At the DFT (r2SCAN) level, hexagonal ordered Pd2Ge0.75Si0.25 in P-6m2 (at the lattice parameters of Ni8Ge3Si) shows a mean nearest-neighbour distance of 2.353 Å and an average distance from the Pd site to its first coordination shell of 2.550 Å.

According to DFT (PBE), hexagonal CsCuI3 in P6_3/mmc (at the lattice parameters of CsMnI3) has a mean nearest-neighbour distance of 3.110 Å and an average Cu-site bond length (6 nearest neighbors) of 2.839 Å.

According to DFT (PBEsol), Sc2GaN3 in I4/mmm (on the lattice of Sc2InN3) has a mean nearest-neighbour distance of 2.226 Å and an average Ga-site bond length (6 nearest neighbors) of 2.255 Å.

According to DFT (PBE), cubic calcium stannate in Pm-3m (at the lattice parameters of SrSnO3) has a mean nearest-neighbour distance of 2.226 Å and an average Ca-site bond length (12 nearest neighbors) of 2.908 Å.

According to DFT (PBEsol), tetragonal CHf2N2V in I4mm (remark: not the ground state) has a mean nearest-neighbour distance of 2.129 Å, an a of 3.133 Å, a cell parameter along the c axis of 13.22 Å and an average V-site bond length (6 nearest neighbors) of 2.193 Å.

At the DFT (PBEsol) level, Ga3AlN2As2 in P3m1 (on the lattice of Ga3AlN2P2) shows a mean nearest-neighbour distance of 2.049 Å and an average As-site bond length (4 nearest neighbors) of 2.318 Å.

At the DFT (PBEsol) level, rhombohedral Li8O6V in R-3 (+2.25% biaxial strain in (0001), no Poisson relaxation) shows a mean nearest-neighbour distance of 1.938 Å, a smallest first-neighbour distance of lithium of 1.902 Å and a distance from Li to its farthest first-shell neighbor of 2.494 Å.

At the PBE+D3(BJ) level, trigonal AlAu2GaSSe3 in P3m1 (at the lattice parameters of In2AlGaSSe3) shows a mean nearest-neighbour distance of 2.464 Å and an average Au-site bond length (4 nearest neighbors) of 2.489 Å.

According to DFT (r2SCAN), monoclinic GePd2Pt2Si3 in Pm (-3.6% strain along [100], no Poisson relaxation) has a mean nearest-neighbour distance of 2.412 Å, a smallest first-neighbour distance of platinum of 2.395 Å and a distance from Pt to its farthest first-shell neighbor of 2.979 Å.

At the DFT (PBEsol) level, InGaP2 in Cm (+1% biaxial strain in the (001) plane, other dimensions held) shows a mean nearest-neighbour distance of 2.414 Å, a smallest first-neighbour distance of indium of 2.522 Å and a distance from In to its farthest first-shell neighbor of 2.579 Å.

At the DFT (PBE) level, rock-salt PbTe in Fm-3m (+1.5% uniaxial strain along [111], other dimensions held) shows a mean nearest-neighbour distance of 3.301 Å, a smallest first-neighbour distance of lead of 3.301 Å and a distance from Pb to its farthest first-shell neighbor of 3.301 Å.

According to DFT (PBE), monoclinic CoHfPZr in P2_1/m (-2.25% strain along [100], no Poisson relaxation) has a mean nearest-neighbour distance of 2.472 Å, a smallest first-neighbour distance of zirconium of 2.648 Å and a distance from Zr to its farthest first-shell neighbor of 2.812 Å.

According to DFT (PBEsol), rhombohedral ordered Ge1.5Si1.5N4 in R3 (+2% biaxial strain in (10-10), no Poisson relaxation) has a mean nearest-neighbour distance of 1.784 Å, a smallest first-neighbour distance of nitrogen of 1.751 Å and a distance from N to its farthest first-shell neighbor of 1.890 Å.

According to DFT (PBE), tetragonal B2FePd in I-4m2 (at the lattice parameters of FeNiB2) has a mean nearest-neighbour distance of 1.921 Å and an average Pd-site bond length (7 nearest neighbors) of 2.243 Å.

At the rev-vdW-DF2 level, ZnGeS2 in P4mm (on the lattice of ZnSnS2) shows a mean nearest-neighbour distance of 2.468 Å and an average Ge-site bond length (4 nearest neighbors) of 2.639 Å.

At the DFT (PBEsol) level, a 2D sheet of ordered CdS0.5Se0.5 shows a mean nearest-neighbour distance of 2.670 Å, a vertical distance between the top and bottom atoms of 3.138 Å, an a of 3.803 Å and an average distance from the Cd site to its first coordination shell of 2.714 Å.